DFT results

formula, space group, theory, result
phospham, P2/c, DFT-r2SCAN, "RMS atomic displacement (H, a axis, 298 K) 0.106 Å; root-mean-square displacement of hydrogen atoms along b at 298 K 0.203 Å; rms displacement of H along c at 298 K 0.230 Å"
Cr2Sr3O6, I4/mmm, r2SCAN+U, rms displacement of Sr along c at 298 K 0.072 Å; rms vibrational amplitude of strontium in a direction perpendicular to c at 298 K 0.077 Å; rms displacement of Cr along c at 298 K 0.064 Å; rms vibrational amplitude of chromium in a direction perpendicular to c at 298 K 0.057 Å; rms displacement of O along c at 298 K 0.087 Å; rms vibrational amplitude of oxygen in a direction perpendicular to c at 298 K 0.088 Å
olivine ZnTm2S4, -, DFT-r2SCAN, "RMS atomic displacement (S, a axis, 298 K) 0.094 Å; root-mean-square displacement of sulfur atoms along b at 298 K 0.095 Å; rms displacement of S along c at 298 K 0.092 Å"
CeVO3, P21/c, r2SCAN+U, "RMS atomic displacement (O, a axis, 298 K) 0.078 Å; root-mean-square displacement of oxygen atoms along b at 298 K 0.078 Å; rms displacement of O along c at 298 K 0.081 Å"
BaAlF5, P212121, DFT-r2SCAN, "RMS atomic displacement (Ba, a axis, 298 K) 0.097 Å; root-mean-square displacement of barium atoms along b at 298 K 0.092 Å; rms displacement of Ba along c at 298 K 0.087 Å; RMS atomic displacement (Al, a axis, 298 K) 0.087 Å; root-mean-square displacement of aluminum atoms along b at 298 K 0.084 Å; rms displacement of Al along c at 298 K 0.077 Å"
Nb2V2C3, C2/m, DFT-r2SCAN, "RMS atomic displacement (C, a axis, 298 K) 0.060 Å; root-mean-square displacement of carbon atoms along b at 298 K 0.057 Å; rms displacement of C along c at 298 K 0.060 Å"
PdTb2BaO5, P4/mbm, DFT-r2SCAN, rms displacement of O along c at 298 K 0.084 Å; rms vibrational amplitude of oxygen in a direction perpendicular to c at 298 K 0.091 Å
BaCuF5, Immm, DFT-r2SCAN, "RMS atomic displacement (F, a axis, 298 K) 0.133 Å; root-mean-square displacement of fluorine atoms along b at 298 K 0.132 Å; rms displacement of F along c at 298 K 0.147 Å"
CuGdBaSe3, Cmcm, r2SCAN+rVV10, "RMS atomic displacement (Ba, a axis, 298 K) 0.087 Å; root-mean-square displacement of barium atoms along b at 298 K 0.102 Å; rms displacement of Ba along c at 298 K 0.135 Å; RMS atomic displacement (Gd, a axis, 298 K) 0.084 Å; root-mean-square displacement of gadolinium atoms along b at 298 K 0.099 Å; rms displacement of Gd along c at 298 K 0.085 Å"
BSe, R-3m, r2SCAN+rVV10, rms displacement of B along c at 298 K 0.094 Å; rms vibrational amplitude of boron in a direction perpendicular to c at 298 K 0.074 Å; rms displacement of Se along c at 298 K 0.090 Å; rms vibrational amplitude of selenium in a direction perpendicular to c at 298 K 0.066 Å
manganese orthosilicate olivine, -, r2SCAN+U, "RMS atomic displacement (O, a axis, 298 K) 0.089 Å; root-mean-square displacement of oxygen atoms along b at 298 K 0.086 Å; rms displacement of O along c at 298 K 0.076 Å"
Fe2Sr2BaO6, I4/mmm, r2SCAN+U, rms displacement of Ba along c at 298 K 0.077 Å; rms vibrational amplitude of barium in a direction perpendicular to c at 298 K 0.077 Å; rms displacement of Sr along c at 298 K 0.075 Å; rms vibrational amplitude of strontium in a direction perpendicular to c at 298 K 0.086 Å; rms displacement of Fe along c at 298 K 0.070 Å; rms vibrational amplitude of iron in a direction perpendicular to c at 298 K 0.066 Å
ScNa4SbO6, C2, DFT-r2SCAN, "RMS atomic displacement (Sb, a axis, 298 K) 0.056 Å; root-mean-square displacement of antimony atoms along b at 298 K 0.056 Å; rms displacement of Sb along c at 298 K 0.063 Å; RMS atomic displacement (O, a axis, 298 K) 0.075 Å; root-mean-square displacement of oxygen atoms along b at 298 K 0.074 Å; rms displacement of O along c at 298 K 0.077 Å"
CsNiC2N2Br, I4/mmm, DFT-r2SCAN, rms displacement of Cs along c at 298 K 0.350 Å; rms vibrational amplitude of cesium in a direction perpendicular to c at 298 K 0.161 Å; rms displacement of Ni along c at 298 K 0.154 Å; rms vibrational amplitude of nickel in a direction perpendicular to c at 298 K 0.090 Å; rms displacement of C along c at 298 K 0.157 Å; rms vibrational amplitude of carbon in a direction perpendicular to c at 298 K 0.106 Å
RbGaPH, P3m1, DFT-r2SCAN, rms displacement of H along c at 298 K 0.144 Å; rms vibrational amplitude of hydrogen in a direction perpendicular to c at 298 K 0.203 Å
wurtz-stannite CdLi2GeO4, -, DFT-r2SCAN, "RMS atomic displacement (Ge, a axis, 298 K) 0.070 Å; root-mean-square displacement of germanium atoms along b at 298 K 0.079 Å; rms displacement of Ge along c at 298 K 0.078 Å; RMS atomic displacement (O, a axis, 298 K) 0.088 Å; root-mean-square displacement of oxygen atoms along b at 298 K 0.095 Å; rms displacement of O along c at 298 K 0.094 Å"
SrMnSe2O8, R-3, r2SCAN+U, rms displacement of O along c at 298 K 0.127 Å; rms vibrational amplitude of oxygen in a direction perpendicular to c at 298 K 0.116 Å
ThSr2H8, Immm, DFT-r2SCAN, "RMS atomic displacement (Sr, a axis, 298 K) 0.082 Å; root-mean-square displacement of strontium atoms along b at 298 K 0.097 Å; rms displacement of Sr along c at 298 K 0.092 Å; RMS atomic displacement (Th, a axis, 298 K) 0.072 Å; root-mean-square displacement of thorium atoms along b at 298 K 0.069 Å; rms displacement of Th along c at 298 K 0.068 Å"
SrSiTeO6, P312, DFT-r2SCAN, rms displacement of O along c at 298 K 0.084 Å; rms vibrational amplitude of oxygen in a direction perpendicular to c at 298 K 0.075 Å
TaZr3C4, Cmmm, DFT-r2SCAN, "RMS atomic displacement (C, a axis, 298 K) 0.059 Å; root-mean-square displacement of carbon atoms along b at 298 K 0.059 Å; rms displacement of C along c at 298 K 0.059 Å"
Rb3BP2, C2/c, r2SCAN+rVV10, "RMS atomic displacement (Rb, a axis, 298 K) 0.182 Å; root-mean-square displacement of rubidium atoms along b at 298 K 0.163 Å; rms displacement of Rb along c at 298 K 0.170 Å; RMS atomic displacement (B, a axis, 298 K) 0.134 Å; root-mean-square displacement of boron atoms along b at 298 K 0.135 Å; rms displacement of B along c at 298 K 0.131 Å"
K6MgO4, P63mc, DFT-r2SCAN, rms displacement of K along c at 298 K 0.129 Å; rms vibrational amplitude of potassium in a direction perpendicular to c at 298 K 0.128 Å; rms displacement of Mg along c at 298 K 0.093 Å; rms vibrational amplitude of magnesium in a direction perpendicular to c at 298 K 0.094 Å; rms displacement of O along c at 298 K 0.110 Å; rms vibrational amplitude of oxygen in a direction perpendicular to c at 298 K 0.115 Å
PdFe2O5, C2/c, r2SCAN+U, "RMS atomic displacement (O, a axis, 298 K) 0.079 Å; root-mean-square displacement of oxygen atoms along b at 298 K 0.070 Å; rms displacement of O along c at 298 K 0.077 Å"
Ca3Al2N4, C2/c, DFT-r2SCAN, "RMS atomic displacement (Ca, a axis, 298 K) 0.077 Å; root-mean-square displacement of calcium atoms along b at 298 K 0.077 Å; rms displacement of Ca along c at 298 K 0.093 Å; RMS atomic displacement (Al, a axis, 298 K) 0.064 Å; root-mean-square displacement of aluminum atoms along b at 298 K 0.061 Å; rms displacement of Al along c at 298 K 0.063 Å"